First-principles data

## BaNi2Si2 (space group I4/mmm)
DFT-r2SCAN results
lowest Grüneisen coefficient of Brillouin-zone-centre vibrations with frequencies exceeding 50 cm⁻¹: -0.11
Grüneisen parameter γ of the highest Γ-point mode: 0.78
frequency shift per unit pressure of the highest Gamma-point phonon: 4.46 cm⁻¹ per GPa
highest Γ-point phonon frequency without LO–TO splitting: 371 cm⁻¹
dω/dP of the highest Raman-active mode: 4.46 cm⁻¹ per GPa
bulk modulus under hydrostatic pressure: 65 GPa